clean Ir(111) surface, surface Ir atom (bonded to H and 9 Ir; 0.1 Å above the adsorbate-free surface's top heavy atom) beside the adsorbed product of the step N2H4 → NHNH2* + H* (N2H4 dissociates at a bond to H), coverage 0.98 per nm²
functional: r2SCAN+rVV10
remark: the product may have lower forms
bonded Ir–H distance: 1.59 angstrom
shortest Ir–Ir bond length: 2.68 angstrom
d_max(Ir–Ir): 2.76 angstrom